tetragonal MoRh (#123) was studied in RPA@r2SCAN, where its formation energy per atom equals -0.2 eV atom⁻¹.